Computed values

Within DFT-PBEsol, Cu4In3GaO8 (P-3m1) is found to have a calculated electronic band gap of 0.37 eV.
Within DFT-HSE06, the tin cadmium sulfide SnCdS₂ (Pm) (lattice parameters set to SnGeS₂ values) is found to have a calculated electronic band gap of 1.02 eV.